DFT results

tetragonal MgZnS2 in I-42d by r2SCAN → cell volume per atom 21.1 Å³/atom
MgBeSi2AsP3 in P1 by PBEsol → cell volume per atom 19.2 Å³/atom